DFT results

| formula | space group | system | functional | remark | result |
|---|---|---|---|---|---|
| ZrCoNiZn | F222 | ε_biax = +3% in the (110) plane | PBEsol | doubtful: it relaxed to a cell whose proportions differ from the given one's by over 8% | density of states within about 0.2 eV of the Fermi energy 0.653 states/eV per atom; Fermi velocity averaged over the Fermi surface 3.599 10⁵ m/s; energy difference ΔE with respect to the unstrained lattice 8.826 meV atom⁻¹; mean biaxial stress (tension positive) 4.912 GPa |
| Fe3Si2 | R-3m | ε_biax = -0.75% in the (0001) plane | r2SCAN | - | density of states within about 0.2 eV of the Fermi energy 0.458 states/eV per atom; DOS spin polarization near E_F -14.53 %; maximum site-projected spin moment 2.213 μB |
| CuTi2Sb3 | P-4m2 | - | HSE06 | - | density of states within about 0.2 eV of the Fermi energy 0.373 states/eV per atom; isotropic shear modulus μ (Hill approximation) 56.31 GPa; VRH Young's modulus 143.2 GPa; elastic tensor component C11 167.2 GPa; elastic tensor component C12 81.11 GPa; elastic tensor component C13 65.11 GPa |
| TaRh2 | Immm | - | vdW-DF-cx | - | density of states within about 0.2 eV of the Fermi energy 1.109 states/eV per atom; Fermi velocity averaged over the Fermi surface 3.069 10⁵ m/s |
| TaPt6Sn | P4/mmm | - | LDA | - | density of states within about 0.2 eV of the Fermi energy 0.552 states/eV per atom |
| rock-salt CdTe | Fm-3m | +0.75% biaxial strain in the (110) plane | HSE06 | - | density of states within about 0.2 eV of the Fermi energy 0.324 states/eV per atom; Fermi velocity averaged over the Fermi surface 5.156 10⁵ m/s; energy difference ΔE with respect to the unstrained lattice 0.440 meV atom⁻¹; mean biaxial stress (tension positive) 0.607 GPa |
| IrCu3Al6 | P3m1 | - | r2SCAN | - | density of states within about 0.2 eV of the Fermi energy 0.163 states/eV per atom |
| Pt3Au | Pm-3m | - | WC | - | density of states within about 0.2 eV of the Fermi energy 1.046 states/eV per atom; Fermi velocity averaged over the Fermi surface 4.049 10⁵ m/s |
| RhCu2Al4 | C2/m | - | LDA | - | density of states within about 0.2 eV of the Fermi energy 0.338 states/eV per atom |
| Pt2Cu2Zn | R-3m | - | r2SCAN | - | density of states within about 0.2 eV of the Fermi energy 0.409 states/eV per atom |
| TiTa5Ge3 | R3 | ε_biax = +1.6% in the (0001) plane | HSE06 | - | density of states within about 0.2 eV of the Fermi energy 0.365 states/eV per atom; energy difference ΔE with respect to the unstrained lattice 4.721 meV atom⁻¹; mean biaxial stress (tension positive) 2.402 GPa |
| TiPt3Au2 | Cmmm | - | LDA | - | density of states within about 0.2 eV of the Fermi energy 0.502 states/eV per atom |
| SrCaMg2Ag4 | Pmm2 | +2.4% biaxial strain in (010), no Poisson relaxation | AM05 | - | density of states within about 0.2 eV of the Fermi energy 0.468 states/eV per atom |
| CuGa2Te4 | I-42m | initial space group I-42m | PBEsol | - | density of states within about 0.2 eV of the Fermi energy 0.468 states/eV per atom; isotropic shear modulus μ (Hill approximation) 16.23 GPa; VRH Young's modulus 42.50 GPa; elastic tensor component C11 53.14 GPa; elastic tensor component C12 33.23 GPa; elastic tensor component C13 27.88 GPa |
| IrNi5 | P-62m | at 4 gigapascals | HSE06 | - | density of states within about 0.2 eV of the Fermi energy 0.312 states/eV per atom; DOS spin polarization near E_F -25.69 %; maximum site-projected spin moment 1.022 μB |
| Ti3GeO | Pm-3m | on the lattice of Ti3PbO | LDA | - | density of states within about 0.2 eV of the Fermi energy 1.716 states/eV per atom; DOS spin polarization near E_F 6.96 %; maximum site-projected spin moment 0.214 μB |